First-principles data

Calculations on F<sub>6</sub>FeKNi [#149] with r2SCAN+U yield a site moments (Ni) of -1.75 μB, a site moments (Fe) of 4.09 μB and a site moments (F) of 0.06 μB. With r2SCAN, we obtain for Fe<sub>2</sub>Pd<sub>9</sub>Sn [#123] a site moments (Fe) of 3.59 μB. With r2SCAN, we obtain for Sc2Fe2Co15 [R-3m] a site moments (Sc) of -0.41 μB and a site moments (Fe) of 2.93 μB. Calculations on FeHf5Te3 [Pnma] with r2SCAN yield a site moments (Fe) of 1.55 μB.